Formula & Case & Theory & Remark & ¹⁷O quadrupole coupling C_Q (eQV_zz/h) [MHz] & Asymmetry η$_{Q}$ of the quadrupole coupling tensor \\
\hline
a-InGaZnO$_{4}$ obtained at a quenching rate of 270 K ps⁻¹ & O atom (bonded to 3 In; 1.56 Å from the defect) at interstitial H (charge +1; as a hydroxyl; nearest metals Zn at 2.4 Å, In at 2.6 Å, Ga at 2.6 Å, In at 2.8 Å and In at 2.9 Å) & DFT (r2SCAN) & such values missed their lab check; a learned potential made the glass & 4.55 & 0.47 \\